{"compound": "Y2MnRu3", "space_group": "R-3m, No. 166", "method": "r2SCAN", "average net Bader charge per Y atom [e]": 1.56, "average net Bader charge per Mn atom [e]": 0.15, "average net Bader charge per Ru atom [e]": -1.09}
{"compound": "AgSn2", "space_group": "I4/mmm, No. 139", "method": "r2SCAN", "average net Bader charge per Ag atom [e]": -0.25, "average net Bader charge per Sn atom [e]": 0.13}
{"compound": "SrAs3", "space_group": "C2/m, No. 12", "method": "r2SCAN+rVV10", "average net Bader charge per Sr atom [e]": 1.43, "average net Bader charge per As atom [e]": -0.48}
{"compound": "PdRhO3", "space_group": "Cmmm, No. 65", "method": "r2SCAN", "average net Bader charge per Pd atom [e]": 1.09, "average net Bader charge per Rh atom [e]": 1.55, "average net Bader charge per O atom [e]": -0.88}
{"compound": "C8H10Cd2N4O10S", "space_group": "P-1, No. 2", "method": "r2SCAN+rVV10", "average net Bader charge per Cd atom [e]": 1.42, "average net Bader charge per C atom [e]": 0.93, "average net Bader charge per O atom [e]": -1.32, "average net Bader charge per N atom [e]": -1.33, "average net Bader charge per H atom [e]": 0.42, "average net Bader charge per S atom [e]": 4.08}
{"compound": "CsSeCN", "space_group": "Pnma, No. 62", "method": "r2SCAN+rVV10", "average net Bader charge per Cs atom [e]": 0.86, "average net Bader charge per C atom [e]": 0.67, "average net Bader charge per N atom [e]": -1.42, "average net Bader charge per Se atom [e]": -0.10}
{"compound": "C24H21F2NO3", "space_group": "P1, No. 1", "method": "r2SCAN+rVV10", "average net Bader charge per C atom [e]": 0.17, "average net Bader charge per H atom [e]": 0.11, "average net Bader charge per O atom [e]": -1.20, "average net Bader charge per N atom [e]": -1.34, "average net Bader charge per F atom [e]": -0.70}
{"compound": "Ag2VF6", "space_group": "P42/mnm", "method": "r2SCAN+U", "average net Bader charge per Ag atom [e]": 0.85, "average net Bader charge per V atom [e]": 2.42, "average net Bader charge per F atom [e]": -0.69}
{"compound": "Y3Zn2", "space_group": "P4/mmm", "method": "r2SCAN", "average net Bader charge per Y atom [e]": 1.09, "average net Bader charge per Zn atom [e]": -1.55}
{"compound": "MgPt3O6", "space_group": "Cmmm, No. 65", "method": "r2SCAN", "average net Bader charge per Mg atom [e]": 1.77, "average net Bader charge per Pt atom [e]": 1.39, "average net Bader charge per O atom [e]": -0.99}
{"compound": "HgSb2", "space_group": "I4_1/amd, No. 141", "method": "r2SCAN+rVV10", "average net Bader charge per Hg atom [e]": -0.11, "average net Bader charge per Sb atom [e]": 0.05}
{"compound": "Ti4GeSe8", "space_group": "R-3m", "method": "r2SCAN", "average net Bader charge per Ti atom [e]": 1.66, "average net Bader charge per Ge atom [e]": 0.92, "average net Bader charge per Se atom [e]": -0.95}
{"compound": "CsPbAlTe3", "space_group": "Cmcm, No. 63", "method": "r2SCAN+rVV10", "average net Bader charge per Cs atom [e]": 0.78, "average net Bader charge per Pb atom [e]": 0.78, "average net Bader charge per Al atom [e]": 1.92, "average net Bader charge per Te atom [e]": -1.16}
{"compound": "barytocalcite BaCa(CO3)2", "method": "r2SCAN", "average net Bader charge per Ba atom [e]": 1.68, "average net Bader charge per Ca atom [e]": 1.66, "average net Bader charge per C atom [e]": 2.35, "average net Bader charge per O atom [e]": -1.34}
{"compound": "CaPt2AlSi", "space_group": "I-4m2, No. 119", "method": "r2SCAN", "average net Bader charge per Ca atom [e]": 1.45, "average net Bader charge per Pt atom [e]": -2.21, "average net Bader charge per Al atom [e]": 2.05, "average net Bader charge per Si atom [e]": 0.93}
{"compound": "GdY3S6", "space_group": "P21/m", "method": "r2SCAN", "average net Bader charge per Gd atom [e]": 1.96, "average net Bader charge per Y atom [e]": 2.04, "average net Bader charge per S atom [e]": -1.35}
{"compound": "Fe4Ni5", "space_group": "Immm, No. 71", "method": "r2SCAN", "average net Bader charge per Fe atom [e]": 0.30, "average net Bader charge per Ni atom [e]": -0.24}
{"compound": "KIn(SeO4)2", "space_group": "R-3, No. 148", "method": "r2SCAN", "average net Bader charge per K atom [e]": 0.91, "average net Bader charge per In atom [e]": 2.12, "average net Bader charge per Se atom [e]": 2.98, "average net Bader charge per O atom [e]": -1.12}
{"compound": "Mg4GaBi2", "space_group": "P1, No. 1", "method": "r2SCAN", "average net Bader charge per Mg atom [e]": 1.47, "average net Bader charge per Ga atom [e]": -2.47, "average net Bader charge per Bi atom [e]": -1.71}
{"compound": "Ba2SiPo2S2", "space_group": "P2_1/m, No. 11", "method": "r2SCAN+rVV10", "average net Bader charge per Ba atom [e]": 1.45, "average net Bader charge per Si atom [e]": 1.60, "average net Bader charge per Po atom [e]": -0.82, "average net Bader charge per S atom [e]": -1.42}
{"compound": "Na2CaF4", "space_group": "I41/amd", "method": "r2SCAN", "average net Bader charge per Na atom [e]": 0.89, "average net Bader charge per Ca atom [e]": 1.68, "average net Bader charge per F atom [e]": -0.87}
{"compound": "Mn2Rh", "space_group": "Pnma, No. 62", "method": "r2SCAN", "average net Bader charge per Mn atom [e]": 0.51, "average net Bader charge per Rh atom [e]": -1.02}
{"compound": "NbAsO4", "space_group": "Pna21", "method": "r2SCAN", "average net Bader charge per Nb atom [e]": 2.88, "average net Bader charge per As atom [e]": 1.88, "average net Bader charge per O atom [e]": -1.19}
{"compound": "La2Mg3Ge6", "space_group": "Cmcm, No. 63", "method": "r2SCAN", "average net Bader charge per La atom [e]": 1.49, "average net Bader charge per Mg atom [e]": 1.52, "average net Bader charge per Ge atom [e]": -1.26}